## rhombohedral FrRb2Ag3Sb2 [R-3m], neutral Sb on the Ag site, 32-atom supercell
CAM-B3LYP results
remark: doubtful
total spin magnetic moment of the cell: 2 μ_B
maximum local spin moment: 0.579 μ_B

## lithium niobate-type MgTiO3, substitutional Cu on the Mg site, on 1 of 8 sublattice sites
r2SCAN results
total spin magnetic moment of the cell: 0.999 μ_B
maximum local spin moment: 0.668 μ_B

## Heusler CeCu2In, neutral Cu on the Ce site, 32-atom supercell
PBEsol results
remark: doubtful
total spin magnetic moment of the cell: 2.976 μ_B

## Ga5AlN6 [Pmm2], neutral Al vacancy, 48-atom cell
OFR2 results
total spin magnetic moment of the cell: 3 μ_B
maximum local spin moment: 0.482 μ_B